First-principles data

Formula & Symmetry & Case & Functional & Remark & Result \\
\hline
Ga2SbN2As & P3m1 & - & r²SCAN+D3(BJ) & - & D(E) averaged from about 0.2 eV below to about 0.2 eV above E$_F$ 0.135 states/eV per atom \\
orthorhombic Au$_4$Al$_3$ & Immm, No. 71 & in the Pd$_4$Al$_3$ lattice & DFT (PBEsol) & - & D(E) averaged from about 0.2 eV below to about 0.2 eV above E$_F$ 0.178 states/eV per atom \\
tetragonal MgHgS$_2$ & I4$_1$/amd, No. 141 & - & BEEF-vdW & - & D(E) averaged from about 0.2 eV below to about 0.2 eV above E$_F$ 0.161 states/eV per atom \\
MoP & P-6m2 & +3% shear strain between [0001] and [11-20] & DFT (PBEsol) & - & D(E) averaged from about 0.2 eV below to about 0.2 eV above E$_F$ 0.386 states/eV per atom; ⟨v$_F$⟩ 6.264 10⁵ m/s; Drude ħω_p (rms average over x, y and z) 5.537 eV; (ρλ)_avg over directions 11.14 10⁻¹⁶ Ω m²; ΔE vs. the undeformed cell 7.162 meV atom⁻¹; shear stress τ 5.442 GPa \\
tetragonal W$_2$IrRu & P4/mmm, No. 123 & - & DFT (PBEsol) & - & D(E) averaged from about 0.2 eV below to about 0.2 eV above E$_F$ 0.755 states/eV per atom; ⟨v$_F$⟩ 5.639 10⁵ m/s; G$_{VRH}$ 174.6 GPa; modulus of elasticity (Hill average) 448.4 GPa; elastic tensor component C$_{11}$ 660.2 GPa; elastic tensor component C$_{12}$ 120.6 GPa \\
Ti2Rh & I4/mmm & -3.6% biaxial strain in the (001) plane & GW (G₀W₀@PBEsol) & doubtful: the average over energy may be far from the value at the Fermi level itself, and can even change the other way & D(E) averaged from about 0.2 eV below to about 0.2 eV above E$_F$ 0.428 states/eV per atom \\
tetragonal LaPdIrGe$_2$ & I$\bar{4}$m2, No. 119 & in the LaCoIrGe$_2$ lattice & N12 & - & D(E) averaged from about 0.2 eV below to about 0.2 eV above E$_F$ 0.697 states/eV per atom \\
tetragonal BaSrCa$_2$Zn & P4/mmm, No. 123 & - & DFT-LDA & - & D(E) averaged from about 0.2 eV below to about 0.2 eV above E$_F$ 1.313 states/eV per atom \\
tetragonal Sc$_3$Ag$_2$Zn & P4/mmm, No. 123 & in the Sc$_3$Cu$_2$Zn lattice & PBEsol+SOC & - & D(E) averaged from about 0.2 eV below to about 0.2 eV above E$_F$ 0.822 states/eV per atom \\
trigonal SnGe$_4$Pb & P3m1, No. 156 & - & r2SCAN meta-GGA & - & D(E) averaged from about 0.2 eV below to about 0.2 eV above E$_F$ 0.095 states/eV per atom \\
hexagonal Hf$_5$In & P$\bar{6}$2m, No. 189 & - & r2SCAN meta-GGA & - & D(E) averaged from about 0.2 eV below to about 0.2 eV above E$_F$ 0.612 states/eV per atom; Drude ħω_p (rms average over x, y and z) 2.973 eV; in-plane Drude plasma frequency 2.899 eV; ħω_p,c 3.118 eV; (ρλ)_avg over directions 20.61 10⁻¹⁶ Ω m²; in-plane ρλ product 21.87 10⁻¹⁶ Ω m² \\
monoclinic Ti$_2$SSe$_3$ & Pm, No. 6 & uniaxial [100] strain of +1.5% & rVV10 & - & D(E) averaged from about 0.2 eV below to about 0.2 eV above E$_F$ 0.266 states/eV per atom; ΔE vs. the undeformed cell 0.501 meV atom⁻¹; σ (uniaxial, tension positive) 0.514 GPa \\